Simulation summary

DFT-PBEsol predicts that S substituting for I in CsMgI3 (P63/mmc) (1 in 18) has a net spin moment of the cell of 0.999 μB and a largest spin moment on one atom of 0.401 μB. DFT-PBEsol gives Cr-site Al in CoCrMgS4 (Imma) (1/4 substitution) a net spin moment of the cell of 9 μB and a largest spin moment on one atom of 2.690 μB. DFT-PBEsol predicts that a neutral I vacancy (site 2 of 2) in CuFeI4 (C2) (36-atom cell) (remark: doubtful) has a net spin moment of the cell of 0.394 μB and a largest spin moment on one atom of 3.428 μB. AM05 predicts that Ni-site Ga (4-fold site) in Mo3Ni2O8 (P6_3mc) (1/4 substitution) has a net spin moment of the cell of 5 μB and a largest spin moment on one atom of 1.435 μB. r2SCAN+rVV10 gives a neutral Rb monovacancy in Br2CdCl2Rb2 (I4/mmm) (cell size N_atoms = 35) a net spin moment of the cell of 1 μB and a largest spin moment on one atom of 0.143 μB. r2SCAN+SOC predicts that U-site Zr in Th3P4-type Sb4U3 (1/12 substitution) (remark: doubtful: the moment doesn't fit the electron count, so bands are partly filled on this k-mesh) has a net spin moment of the cell of 22.98 μB, a largest spin moment on one atom of 2.135 μB and a largest orbital moment on one atom, in size of 1.432 μB. PBEsol+U gives Ni-site Se (site 2 of 3) in Ba6Ni5O15 (R32) (1/5 substitution) a net spin moment of the cell of 4.001 μB and a largest spin moment on one atom of 1.746 μB. WC predicts that Ge-site Bi (4-fold site) in titanite-type CaGe2O5 (C2/c) (1/8 substitution) (remark: doubtful: the moment doesn't fit the electron count, so bands are partly filled on this k-mesh) has a net spin moment of the cell of 0.823 μB and a largest spin moment on one atom of 0.168 μB.